Simulation summary

LaIr2As2 (P4/nmm) / r2SCAN / pressure derivative of the highest mode frequency 4.5 cm-1/GPa / Grüneisen parameter of the highest-frequency mode 2.75 / minimum mode Grüneisen parameter for frequencies at or above 50 cm-1 0.8 / bulk modulus (K) 163 GPa